Calculated properties

compound	space group	case	functional	remark	temperature of full disorder by a learned potential's cluster expansion, scaled to DFT [K]
CdIn2S4	Fd-3m	pair: Cd In	PET-MAD scaled to r2SCAN, in a cluster expansion on structures that the potential relaxed and DFT didn't	or higher	4000